Simulation summary

## β-Si3N4(0001) slab capped with 6.0 NH2/nm² and 6.0 NH/nm², etch step (*N)2SnF2 + HF(g) + H2O(g) → (*N)SnF3···*NH + H2O(g) (HF adding across the Sn-N back bond, with H2O as the proton's relay; once the site has reacted with 1 HF; Sn in place of the reacting Si atom; the site also has a dative bond to *NH2), computational cell spanning 1.50 nm² in the surface plane
rev-vdW-DF2//r2SCAN+rVV10 results
remark: r2SCAN+rVV10 missed its lab check on barriers
ETS (relative to separated reactants): -0.67 eV
backward activation energy Ea,b (adsorbed products as reference): 0.66 eV
effective barrier (largest energy rise from an earlier to a later state along the pathway, including desorption): 0.75 eV

## amorphous SiOCN with 11% H (modelled as Si40O40N18C10H14), reaction Si-N + HBr → Si-Br + H-N of one molecule with one Si-N bond, at one 1.78 Å bond picked as typical, with the attacked Si bonded to 1 O, 2 N and 1 C, and the leaving N to 3 Si at angles of 109° and 126° to the bond
rev-vdW-DF2 on r2SCAN+rVV10 geometries results
remark: barely checked against measurements; the glass is a bond-switching model; probably about 0.2 eV too low, to judge by coupled cluster on molecules; the attacked bond doesn't fully break
transition-state energy relative to the gas-phase molecule and pristine glass: 1.35 eV
reaction barrier measured from the molecule's most stable state beside the bond: 1.93 eV